Calculated properties

formula & symmetry & system & method & H–S bond length at the defect (64-site supercell, single k-point) [Å] & net spin magnetic moment [μ_B] \\
\hline
zinc-blende SZn & #216 & hydrogen interstitial defect (H_i), charge +1, C3v symmetry & r²SCAN & 1.343 & 0 \\